According to a search for other structures (r2SCAN+rVV10, from learned potentials' guesses), Cs1 Pt6 Te2 in P4/mmm, tetragonal has a relative energy of the lowest competing CSP structure (this crystal = 0) of -57 meV/atom.
According to r2SCAN meta-GGA, a (3-1-21)-oriented surface of La3 Ni4 in R-3, rhombohedral (ISPIN = 1) has an E_surf of 0.83 J/m2.
According to SCAN, the point defect He_i in O7 Pa2 Sr2 in Fd-3m, cubic has a total magnetic moment of the cell with one extra He atom relative to the pristine cell of 0.00 Bohr magnetons.
According to r2SCAN meta-GGA, LiV3Cu3 in Cmmm has a largest atomic magnetic moment of 1.42 Bohr magnetons, a μ_0M of 0.00 T, a magnitude of the spin polarisation P at the Fermi energy of 0.00 % and a ferromagnetic stabilization energy relative to the lowest competing magnetic order of -54 meV per magnetic atom.
At the HSEsol level, Al7 Cu16 Ga8 La1 Te32 in P-4, tetragonal shows a magnetic moment per atom of 0.00 Bohr magnetons per atom.
According to r2SCAN meta-GGA, Hf3IrPtCuInSnSb in P3m1 has a mass density of 12.01 g/cm³, an energy relative to competing phases of 24 meV/atom and a cohesive energy of 5.66 eV per atom.
According to r2SCAN meta-GGA, O4 Si1 V2 in Pnma, orthorhombic has a V/N of 10.9 A^3/atom.
At the r2SCAN meta-GGA level, Ni1 Sc1 Te2 in Pmna, orthorhombic shows a V/N of 25.8 A^3/atom.
At the r2SCAN meta-GGA level, the point defect H_i in WN2 (tungsten dinitride) in P-6m2, hexagonal (remark: may include the filling of a band) shows an E_b of one added H atom of -2.42 eV.
According to DFT (PBEsol), Fe11 Si1 Y1 in P4/nmm, tetragonal has a calculated band gap E_g of 0.00 eV.
At the r2SCAN+rVV10 level, a (10-2)-oriented surface of Co1 Te3 in P21/c, monoclinic (ISPIN = 1) shows an E_surf of 0.54 J/m2.
According to r2SCAN meta-GGA, GaTaO4 (gallium tantalate) in I41md, tetragonal has a Debye-averaged speed of sound of 4.06 km/s, a fastest elastic wave speed in any crystal direction of 7.53 km/s, a minimum acoustic velocity v_min over all propagation directions of 2.59 km/s, a longitudinal acoustic impedance of the polycrystalline aggregate of 55.1 MRayl and an amorphous limit of the lattice thermal conductivity at room temperature from the Cahill model of 1.30 W/(m·K).
At the r2SCAN meta-GGA level, Ge1 P3 Sc4 in Pm-3m, cubic shows a mass density of 3.71 g/cm³, an energy relative to competing phases of 91 meV/atom, a cohesive energy of 5.17 eV per atom and a density of states at the Fermi energy of 0.26 per eV per atom.
At the r2SCAN meta-GGA level, Ba1 Pt4 Y1 in F-43m, cubic shows a magnetic moment per atom of 0.00 Bohr magnetons per atom.
According to r2SCAN, against HSE06's band edges, interstitial H in RbK2Tl2In2I7 in I4/mmm has an acceptor level above the VBM of 0.93 eV and a deepest defect energy level (above the VBM or below the CBM, whichever is closer) of 0.93 eV.
At the r2SCAN meta-GGA level, a (10-17)-oriented surface of Hf1 La1 N2 in R-3m, rhombohedral shows an E_surf of 1.34 J/m2.
According to r2SCAN meta-GGA, CsYSc4Zr2N8 in R-3m has a K_0 of 167 GPa.
At the r2SCAN meta-GGA level, Sc6V24C25 in C2/m shows a K_0 of 218 GPa.
According to r2SCANh, Al3 Cu4 Mg8 Se16 Si1 in P-42m, tetragonal has a formation energy of -1.06 eV per atom.
According to r2SCAN meta-GGA, Ir2 O6 Rh1 in P42/mnm, tetragonal has a formation energy of -0.97 eV per atom.
At the r2SCAN+U+rVV10 level, Al5 Cu5 Ge1 O12 in P2/m, monoclinic shows a V/N of 10.3 A^3/atom.
At the r2SCAN+rVV10 level, a (11-21)-oriented surface of Ge1 Ni1 Zr1 in P-62m, hexagonal (ISPIN = 1) shows an E_surf of 1.98 J/m2.
According to HSE06 hybrid DFT, B1 Cu1 Ga2 Mg1 N8 Si3 in Pc, monoclinic has a magnetic moment per atom of 0.00 Bohr magnetons per atom.
According to G0W0@r2SCAN, ZnSnP2 (zinc tin phosphide) in P-4m2, tetragonal has a calculated minimum direct gap minus fundamental gap from G0W0, excluding exciton binding of 0.02 eV.